Computed values

According to PBEsol on HSE06 geometries, a manganese-on-gallium substitution complexed with an indium-on-gallium substitution in wurtzite gallium mononitride (P6<sub>3</sub>mc) (charge +2, spin 1, about C1 symmetry, nucleus: Ga with 4 N at 1.92 to 2.05 Å, 3.21 Å from the atom with the most spin) (remark: the isotropic part lacks core polarization) has a ⁶⁹Ga isotropic hyperfine coupling of 25.3 MHz and a b(⁶⁹Ga) (axial hf term, A∥ = a + 2b) of 2.49 MHz.

According to PBEsol on HSE06 geometries, a magnesium-on-gallium substitution complexed with a beryllium-on-gallium substitution in beta-gallia (charge -1, spin 1/2, on the Ga site with 4 O at a mean 1.84 Å and the Ga site with 6 O at a mean 2.00 Å, about C1 symmetry, nucleus: Ga with 4 O at 1.81 to 1.91 Å, 1.91 Å from the atom with the most spin) (remark: the isotropic part lacks core polarization) has a ⁶⁹Ga isotropic hyperfine coupling of -69.0 MHz and a b(⁶⁹Ga) (axial hf term, A∥ = a + 2b) of -1.25 MHz.